crystal  symmetry  theory  result
Ba3Sc2O5I2  I4/mmm  r2SCAN+rVV10  electron mass m* in the basal (ab) plane 0.58 m_e
NaTlZn2F6  P4/mmm  r²SCAN  electron mass m* in the basal (ab) plane 0.61 m_e; me* along c 0.59 m_e
NbS4  C2/c  r2SCAN+rVV10  electron effective mass along b 0.30 m_e; mn* at 10° to the bc-plane normal 1.9 m_e; me* (10° from [001]) 7.7 m_e
Tl3BiPu2S6  C2/m  r2SCAN+rVV10  electron effective mass me* at 3° from a 4.1 m_e; electron effective mass at 3° from c* 22 m_e; electron effective mass along b 27 m_e
SnVSbO6  P4_2nm  r2SCAN+U  electron mass m* in the basal (ab) plane 0.37 m_e; me* along c 0.34 m_e
SrLaNiRuO6  Pc  r2SCAN+U  me* (5° from [001]) 3.6 m_e; mn* at 5° to the bc-plane normal 3.9 m_e
ordered Ge0.25Si0.75  P-4m2  r²SCAN  electron mass m* in the basal (ab) plane 0.52 m_e; me* along c 0.23 m_e
C18H10Br2N2O2S  C2/c  r2SCAN+rVV10  me* (8° from [001]) 3.5 m_e; mn* at 8° to the bc-plane normal 6.6 m_e; electron effective mass along b 27 m_e
Cs4B9S9  P-1  r²SCAN  conduction-band effective mass 7° off the ac-plane normal 1.1 m_e; electron effective mass along a direction 9° from [101] 2.1 m_e; electron effective mass along a direction 11° from [10−1] 6.2 m_e
In2TeS2  I41md  r2SCAN+rVV10  electron mass m* in the basal (ab) plane 0.25 m_e; me* along c 0.25 m_e
NiCo4VS8  R3m  r²SCAN  electron mass m* in the basal (ab) plane 1.2 m_e; me* along c 0.76 m_e
Na2Pu2O7  C2/m  r²SCAN  me* along c 1.6 m_e; electron effective mass along b 3.0 m_e
RbLi(NO3)2  C2/c  r²SCAN  electron effective mass along b 2.8 m_e; electron effective mass along a direction 21° from [101] 3.0 m_e; electron effective mass along a direction 4° from [10−1] 9.3 m_e
anorpiment (As2S3)  P-1  r2SCAN+rVV10  me* (11° from [001]) 0.51 m_e; mn* at 34° to the bc-plane normal 1.3 m_e; conduction-band effective mass 38° off the ac-plane normal 2.4 m_e
Ag2AsPS4  P1  r2SCAN+rVV10  electron effective mass along a direction 19° from [111] 0.68 m_e; electron effective mass me* at 22° from a 1.2 m_e; electron effective mass along a direction 11° from [01−1] 1.2 m_e
TaSb3O8  P1  r²SCAN  electron effective mass along b 0.58 m_e; me*[100] 0.90 m_e
Mg6MnFeO8  P4/mmm  r2SCAN+U  electron mass m* in the basal (ab) plane 0.35 m_e; me* along c 0.36 m_e
C12H4Br4O2  P2_1/c  r2SCAN+rVV10  mn* at 2° to the bc-plane normal 6.3 m_e; electron effective mass along b 17 m_e; me* (2° from [001]) 20 m_e
C6H4KNO3  P21/c  r2SCAN+rVV10  electron effective mass along b 10 m_e; electron effective mass me* at 21° from a 13 m_e; electron effective mass along a direction 15° from [101] 22 m_e
CuCrSnS4  Imma  r²SCAN  me* along c 0.51 m_e; electron effective mass along b 0.64 m_e; me*[100] 0.73 m_e
AlMoO(PO4)2  P4/ncc  r2SCAN+U  electron mass m* in the basal (ab) plane 14 m_e; me* along c 3.0 m_e
Tl2UCl6  P2_1/c  r2SCAN+U  me* (3° from [001]) 34 m_e
LaInS3  P2_1/m  r2SCAN+rVV10  electron effective mass along a direction 18° from [101] 0.55 m_e; electron effective mass along b 1.1 m_e; electron effective mass along a direction 17° from [10−1] 6.6 m_e
RbLaF4  P4/mmm  r²SCAN  electron mass m* in the basal (ab) plane 6.5 m_e; me* along c 8.0 m_e